First-principles data

The reaction O-Sb(OEt)2* + H → O-Sb(OEt)* + EtOH (ligand's removal by a hydrogen atom; following O-H* + Sb(OEt)3 → O-Sb(OEt)2* + EtOH; the grafted Sb is bonded to one O of the surface) on OH-terminated α-cristobalite SiO2(101), 4.9 single SiOH/nm² (periodic surface cell, 1.63 nm²) was studied in ωB97M-V//r2SCAN+rVV10 with a CCSD(T) cluster correction (remark: not checked against measurements), where its adsorption energy before reaction (negative if bound) equals 0.00 eV, its reaction energy (from the separated reactants to the separated products) equals -0.75 eV, its reaction energy (from the separated reactants to the adsorbed products, before desorption) equals -1.57 eV and its desorption energy of the gaseous product equals 0.82 eV.